Simulation summary

N12 predicts that delafossite PdCoO2 has a mean atomic volume of 10 Å³/atom.
DFT-HSE06 predicts that CrSnS2 (R-3m, #166) (uud spin arrangement) has a computed band gap Eg of 0.0 eV.